Simulation summary

[r²SCAN+rVV10] C4H3CuI2N2 [P212121]: calculated smallest direct gap = 1.47 eV, bandgap calculated with spin–orbit coupling (SOC) = 1.05 eV